{"formula": "Fe4CoNi3", "sg": "I4/mmm", "xc": "SevenNet-0 (machine-learned potential)", "ΔH_f [eV per atom]": -0.1}
{"formula": "Ag2CuBr3", "sg": "P-3m1", "xc": "r2SCAN+D3(BJ)", "remark": "doubtful: it includes the strain energy of another functional's geometry", "ΔH_f [eV per atom]": -0.5}